Compound; Space group; Theory; Result
trigonal Ba3MgTc2O9 (barium magnesium technetium oxide); P-3m1; r2SCAN; "Ba 5p orbital occupancy per atom 5.9; mean energy of the filled barium 5p states measured from the valence band edge -11.73 eV; Tc 4d orbital occupancy per atom 4.6; mean energy of the filled technetium 4d states measured from the valence band edge -4.48 eV; O 2p orbital occupancy per atom 5.1; mean energy of the filled oxygen 2p states measured from the valence band edge -3.67 eV"
orthorhombic intermetallic Ca3Pd5Ga6; Pmmn; r2SCAN; product of resistivity and electron mean free path along the least favourable axis 29.6 ×10⁻¹⁶ Ω m²
triclinic Tl2AuInBr6 (thallium gold indium bromide); P1; r2SCAN+rVV10; "average QTAIM charge of Tl 0.72 e; average QTAIM charge of Au 0.18 e; average QTAIM charge of In 1.50 e; average QTAIM charge of Br -0.52 e"
triclinic Ca2AgCuF8 (calcium silver copper fluoride); P-1; r2SCAN; "second-order elastic constant C45 -5.8 GPa; second-order elastic constant C46 0.2 GPa; second-order elastic constant C56 -4.7 GPa"
Tl3Ce3InS8; R-3m; r2SCAN+rVV10; "magnetisation μ0M 0.018 T; spin polarization of the density of states at the Fermi level 32 %"
tetragonal intermetallic Nb2Rh3Zn; P4/mmm; r2SCAN; "unsigned quadrupole coupling constant (QCC) of Zn 1.19 MHz; highest Zn NQR frequency 0.357 MHz"
tetragonal intermetallic Y5Rh2Zn; I4/mcm; r2SCAN; "distance between the nearest yttrium and rhodium atoms 2.85 Å; distance between the nearest yttrium and zinc atoms 3.24 Å"
hexagonal Ce2Zn6Ge3 (cerium zinc germanide); P-62m; r2SCAN; "Ge 4s orbital occupancy per atom 1.5; mean energy of the filled germanium 4s states measured from the Fermi level -9.28 eV; Ge 4p orbital occupancy per atom 3.6; mean energy of the filled germanium 4p states measured from the Fermi level -3.26 eV"